DFT results

formula & space group & method & volume [Å³/atom] \\
\hline
Cu2ZnGeS2Te2 & P1 & PET-OMAD-S (machine-learned potential) & 22 \\